Within DFT-r2SCAN, K₂S₂O₆ (space group #150) is found to have an ion-clamped dielectric constant (r²SCAN) of 2.19.
Ga₇AlP₈ (space group #216) was studied in DFT-r2SCAN, where its ion-clamped dielectric constant (r²SCAN) equals 9.13.
Y2O2(O2) (space group C2/m) was studied in DFT-r2SCAN, where its ion-clamped dielectric constant (r²SCAN) equals 3.88.
triclinic CaGe₂O₅ was studied in DFT-r2SCAN, where its ion-clamped dielectric constant (r²SCAN) equals 3.52.
Within DFT-r2SCAN, InSbS₄ (space group #10) is found to have an ion-clamped dielectric constant (r²SCAN) of 7.62.
Within DFT-r2SCAN, Mg2CdSe3 (space group Cc) is found to have an ion-clamped dielectric constant (r²SCAN) of 4.83.
Within DFT-r2SCAN, BiRhTe (space group #198) is found to have an ion-clamped dielectric constant (r²SCAN) of 32.01.
inverse perovskite LiSrH₃ was studied in DFT-r2SCAN, where its ion-clamped dielectric constant (r²SCAN) equals 4.28.
cubic perovskite KPaO₃ was studied in DFT-r2SCAN, where its ion-clamped dielectric constant (r²SCAN) equals 4.11.
Within DFT-r2SCAN, CaO₂ (space group #205) is found to have an ion-clamped dielectric constant (r²SCAN) of 3.02.
MgZn₂Te₃ (space group #9) was studied in DFT-r2SCAN, where its ion-clamped dielectric constant (r²SCAN) equals 6.72.
YIn3N4 (space group Cm) was studied in DFT-r2SCAN, where its ion-clamped dielectric constant (r²SCAN) equals 7.28.